DFT results

Calculations on the Nb-Ru-Ir compound NbRu2Ir (space group #123) with r²SCAN yield a field gradient Vzz (Ru) of 1.12 ×10²¹ V/m² and a field gradient's asymmetry (Ru) of 0.93.
Calculations on a gallium-on-silicon antisite in Ga4SiO8 (space group #12) (optimal growth conditions for forming the defect) with r2SCAN with HSE06 band edges (remark: further charges may be stable) yield a formation energy with Fermi level at valence band top (charge 0) of 0.66 eV.
Calculations on SrAu2Zn3 (space group P6/mmm) with r²SCAN yield a quadrupole coupling size (Au) of 168 MHz and a highest NQR line (Au) of 84.0 MHz.
Calculations on an oxygen interstitial in Ba2Y2O5 (barium yttrium oxide) (space group #12) with r2SCAN with HSE06 band edges (remark: further charges may be stable) yield a classical barrier to nonradiative capture (electron capture at charge -1) of 0.15 eV.
Calculations on a hydrogen vacancy in K2Zn(H2P2O7)2·2H2O (space group #2) (Wyckoff position 2i (0.45, 0.23, 0.43)) with r2SCAN with HSE06 band edges yield a unpaired electrons (charge +1) of 0.00, a unpaired electrons (charge 0) of 1 and a unpaired electrons (charge -1) of 0.00.
Calculations on LaFe5As3 (lanthanum iron arsenide) (space group #63) with r2SCAN + spin-orbit coupling yield an orbital moments (spins along a, La) of -0.018 μB and an orbital moments (spins along c, La) of -0.015 μB.
With r²SCAN, we obtain for the 197Au Mössbauer spectrum of NiPdPtAu (space group P4mm) a quadrupole splitting (Au) of 0.12 mm/s, a field gradient Vzz (Au) of 1.14 ×10²¹ V/m² and a field gradient's asymmetry (Au) of 0.00.
With r²SCAN, we obtain for CaFe2O4 (space group Pnma) a Curie Weiss temperature of -591 K. In experiments on CaFe2O4 (Pnma), the Curie-Weiss temperature is -580 K.